crystal  space group  case  functional  remark  result
Ru3CuAl2  P-3m1  -  HSE06 hybrid DFT  -  density of states within about 0.2 eV of the Fermi level 0.761 states/eV per atom
BaNi$_2$Ge  R-3m  (11-20) surface plane, thickness t = 8.2 Å  r2SCAN+rVV10  -  work function 2.96 eV
SrMgZn$_2$  R-3m  (11-20) surface plane, thickness t = 6.9 Å  r2SCAN meta-GGA  doubtful: it includes the strain energy of another functional's geometry  surface energy 0.77 J/m²
YAuIn  P-62m  (10-10) surface plane, thickness t = 13.2 Å  r2SCAN meta-GGA  -  surface energy 1.35 J/m²
Ti$_3$WAl$_2$C$_2$  P3m1  -  r2SCAN+SOC  -  density of states within about 0.4 eV of the Fermi level 0.375 states/eV per atom
Sr$_2$Au$_4$InSi$_3$  P-4m2  neutral vacancy on the gold sublattice (site 1 of 3), 30 atoms per supercell, pure elements as reference  r2SCAN meta-GGA  -  formation energy 1.18 eV
NbW$_8$  I4/mmm  -  r2SCAN meta-GGA  -  lattice constant a 9.546 Å; lattice constant c 3.182 Å; density 17.91 g/cm³; mean distance to the nearest neighbour 2.736 Å; shortest distance between two atoms 2.714 Å
Zn$_4$Se$_2$TeS  Pm  -  HSE06 hybrid DFT  -  volume 23.7 Å³ per atom
La$_6$RuIr$_2$Rh  R3  neutral vacancy on the iridium sublattice (next to 6 La and 1 Rh), 30 atoms per supercell, pure elements as reference  r2SCAN+D3(BJ)-ATM  -  formation energy 1.42 eV
Hf$_2$PdNiSi$_2$  R3m  -  HSE06 hybrid DFT  -  volume 17.1 Å³ per atom
SrPt$_3$Si$_2$  P6$_3$/mmc  (10-10) surface plane, thickness t = 3.6 Å  SCAN+rVV10  -  density of states within about 0.2 eV of the Fermi level 0.629 states/eV per atom
Zr$_4$GeC$_2$S  P-6m2  (11-20) surface plane, thickness t = 5.0 Å  r2SCAN+D3(BJ)  doubtful: it includes the strain energy of another functional's geometry  surface energy 2.42 J/m²
In4GaAsSb4  Imm2  (100) surface, 9.0 Å film  r2SCAN meta-GGA  -  mean distance to the nearest neighbour 2.720 Å; distance between the film's outermost nuclei 7.711 Å; shortest distance between two atoms 2.611 Å
ordered GaTe$_{0.25}$Se$_{0.75}$  Pmn2$_1$  aluminum incorporated on the gallium sublattice (site 3 of 4), 1 of 16 replaced  r2SCAN+rVV10  -  calculated widest gap near the Fermi level 1.129 eV; calculated gap between filled and empty levels 1.129 eV
RuPtP  F-43m  (110) surface plane, thickness t = 3.9 Å  rMGGAC  -  work function 4.89 eV
Sc$_4$TiIr$_5$  P4/mmm  (110) surface plane, thickness t = 6.5 Å  r2SCAN meta-GGA  -  surface energy 2.05 J/m²
Sr$_2$IrNiO$_6$  I4/m  -  HSE06 hybrid DFT  -  net magnetic moment 0.50 μB per atom
MgZnPt3Si  R3m  -  r2SCAN meta-GGA  -  density of states within about 0.4 eV of the Fermi level 0.236 states/eV per atom; shear modulus (Hill average) 35.62 GPa; Young's modulus (Hill average) 99.95 GPa; energy of mixing from Mg2Pt3Si and Zn2Pt3Si in the R-3m structure -13.51 meV/atom; Poisson's ratio (Hill average) 0.403
Sr$_2$TaO$_4$  I4/mmm  (100) surface plane, thickness t = 6.0 Å  r2SCAN meta-GGA  -  surface energy 1.07 J/m²
ZrTi4Mn  C2/m  (010) surface, 8.9 Å film  optPBE-vdW  -  work function 4.18 eV
Mg2Cd3STe4  Cm  Cu substituting for Cd (site 1 of 3), 1 in 9  r2SCAN+rVV10  doubtful: the moment doesn't fit the electron count, so bands are partly filled on this k-mesh  calculated widest gap near the Fermi level 1.527 eV; calculated gap between filled and empty levels 0.000 eV
W$_7$Ag  Cmmm  -  vdW-DF3-opt2  -  density of states within about 0.2 eV of the Fermi level 0.501 states/eV per atom
CaTlI$_3$  P2$_1$/m  2D sheet, 2-layer  SOGGA  -  calculated smallest direct gap 3.076 eV
Au$_4$Ag$_5$In  C2/m  (100) surface plane, thickness t = 14.5 Å  SevenNet-l3i5 (machine-learned potential)  -  surface energy 0.90 J/m²